Calculated properties

| compound | space group | case | method | remark | result |
|---|---|---|---|---|---|
| LaCuSe2 | P21/c | - | r²SCAN | - | calculated largest E_g near the Fermi energy 1.202 eV; calculated E_LUMO − E_HOMO 1.202 eV |
| intermetallic CaPtAl₂ | R3m | - | WC | - | average DOS within approximately ±0.4 eV of the Fermi level 0.417 states/eV per atom |
| La6CSb2 | Fm-3m | (111) surface, 17.3 Å film | HSE | - | calculated VBM–CBM gap 0.00 eV |
| Zr4ZnGa | I422 | neutral Zr interstitial, 24-atom cell, from the pure elements | r²SCAN-L | doubtful: it includes the strain energy of another functional's geometry | formation enthalpy 4.10 eV |
| Zn₃Hg₂Se₂Te₃ | Imm2 | - | optB88-vdW | doubtful: it includes the strain energy of another functional's geometry | formation energy referenced to the Imm2 phases of Zn₅Se₂Te₃ and Hg₅Se₂Te₃ -0.790 meV/atom |
| 4H-metallic silver | - | substitutional bismuth (site 1 of 2), 1 in 48 | GGA-PBEsol | - | average DOS within approximately ±0.4 eV of the Fermi level 0.270 states/eV per atom |
| Gd₂CuS₂Te₂O₁₄ | P1̄ | neutral vacancy on the oxygen sublattice (site 7 of 7), 42-atom cell | GGA-PBEsol | - | mean radial shift ⟨Δr⟩ of the defect's first neighbours (negative if inward) -0.249 angstrom; maximum host-atom displacement 0.316 angstrom |
| Y₂MnAsO₈ | I4̄m2 | (100) slab, 7.1 Å film | GGA-PBEsol | - | E_vac − E_CBM 4.96 eV |